First-principles data

ZnO, Au on the Zn site
functional: r²SCAN
closest gold–oxygen distance, charge state +1: 2.01 Å
distance of the Au atom from the lattice site, charge +1: 0.61 Å
closest gold–oxygen distance, charge state 0: 2.04 Å
distance of the Au atom from the lattice site, charge 0: 0.62 Å
closest gold–oxygen distance, charge state -1: 2.07 Å
distance of the Au atom from the lattice site, charge -1: 0.72 Å

ZnInGaO4 in R3m, Au on Zn's site
functional: r²SCAN
closest gold–oxygen distance, charge state -1: 1.98 Å
distance of the Au atom from the lattice site, charge -1: 0.82 Å

rutile SnO2 in P42/mnm, Au on the Sn site
functional: r²SCAN
remark: this charge state isn't settled
closest gold–oxygen distance, charge state 0: 2.02 Å
distance of the Au atom from the lattice site, charge 0: 0.00 Å

t-ZrO2, Au on the Zr site
functional: HSE
remark: this charge state isn't settled
closest gold–oxygen distance, charge state +3: 1.92 Å
distance of the Au atom from the lattice site, charge +3: 0.29 Å
closest gold–oxygen distance, charge state +1: 1.96 Å
distance of the Au atom from the lattice site, charge +1: 0.42 Å
closest gold–oxygen distance, charge state -1: 1.96 Å
distance of the Au atom from the lattice site, charge -1: 0.46 Å

anatase (TiO2), Au on the Ti site
functional: HSE
remark: this charge state isn't settled
closest gold–oxygen distance, charge state -3: 1.96 Å
distance of the Au atom from the lattice site, charge -3: 1.16 Å

zircon (ZrSiO4), Au on the Si site
functional: r²SCAN
closest gold–oxygen distance, charge state -2: 1.94 Å
distance of the Au atom from the lattice site, charge -2: 0.73 Å
closest gold–oxygen distance, charge state -3: 1.94 Å
distance of the Au atom from the lattice site, charge -3: 0.91 Å

cubic Y2O3 in Ia-3, Au on Y's site, on the 24d site with 6 O neighbours at a mean 2.28 Å
functional: r²SCAN
closest gold–oxygen distance, charge state +1: 2.03 Å
distance of the Au atom from the lattice site, charge +1: 0.11 Å
closest gold–oxygen distance, charge state -2: 2.03 Å
distance of the Au atom from the lattice site, charge -2: 1.19 Å